Calculated properties

## Ba3CuAg (C2/m, monoclinic)
r²SCAN+rVV10 results
μ_0M_s: 0.015 T
DOS spin polarization at EF: 6 %

## CaY2ScAs4 (P2/m, monoclinic)
DFT (r2SCAN) results
avg. Bader vol. (Ca): 13.3 Å3
avg. Bader vol. (Y): 15.6 Å3
avg. Bader vol. (Sc): 11.8 Å3
avg. Bader vol. (As): 33.9 Å3

## CaPt2Ge (Cmcm, orthorhombic)
DFT (r2SCAN) results
DOS at the Fermi level: 0.40 per eV per atom

## LaRh2Sb (Pnma, orthorhombic)
DFT (r2SCAN) results
real part of the relative permittivity at 633 nm: 2.8
ε2 at 633 nm: 18

## Ca2AgAu3 (Cm, monoclinic)
DFT (r2SCAN) results
Ca 3d partial density of states at the Fermi level per eV per Ca atom: 0.26
Ag 4d partial density of states at the Fermi level per eV per Ag atom: 0.026
Au 5d partial density of states at the Fermi level per eV per Au atom: 0.043

## NbMnPd6 (P4/mmm, tetragonal)
DFT (r2SCAN) results
avg. Im ε_inter for λ from 800 to 2500 nm: 30

## LiP5 (Pna21, orthorhombic)
r²SCAN with spin–orbit coupling results
valence-band spin splitting: 3 meV
conduction-electron spin splitting: 2 meV

## CsSrSbSe4 (P21/m)
r²SCAN+rVV10 results
principal EFG component Vzz at the Cs site: 4.86 ×10²¹ V/m²
ηQ(Cs): 0.48
absolute value of the nuclear quadrupole coupling constant of cesium: 0.403 MHz
Cs NQR frequency ν_NQR (highest line): 0.084 MHz
principal EFG component Vzz at the Sr site: 3.19 ×10²¹ V/m²
ηQ(Sr): 0.92

## CrFeP2 (Pmn21, orthorhombic)
hybrid DFT (HSE06) results
calculated band gap: 0.00 eV

## C24H22N4O8S2 (P-1, triclinic)
r²SCAN with spin–orbit coupling results
r2SCAN band gap with spin-orbit coupling: 2.60 eV

## Tl3La2AcTe6 (C2/m, monoclinic)
r²SCAN+rVV10 results
conduction-band effective mass: 0.71 m_0

## C3H5ClN2O (P21/c, monoclinic)
r²SCAN+rVV10 results
calculated band gap: 4.71 eV

## Bi2ZnPtO6 (P21/c)
hybrid DFT (HSE06) results
calculated minimum direct band gap: 2.45 eV
calculated SOC-corrected band gap: 2.36 eV
calculated direct gap Eg,dir with spin-orbit coupling included: 2.40 eV

## NaTiSe2 (R-3m, rhombohedral)
DFT (r2SCAN) results
intensity reflection coefficient at 450 nm: 28 %
intensity reflection coefficient at 550 nm: 27 %
intensity reflection coefficient at 633 nm: 22 %
intensity reflection coefficient at 650 nm: 21 %

## CdCN3H6I3 (Cc)
r²SCAN+rVV10 results
elastic stiffness C46: -2.1 GPa

## Na3Li3CoCl8 (R-3m, rhombohedral)
r²SCAN+U results
Curie–Weiss θ: -4.8 K